Simulation summary

rev-vdW-DF2 predicts that SSe₃W₂ [C2/m, monoclinic] (remark: doubtful) has a me* of 0.50 m0.
DFT-PBEsol gives CaO₆Sn₂Sr [P4/mmm, tetragonal] (P = 8 GPa) a me* of 0.24 m0.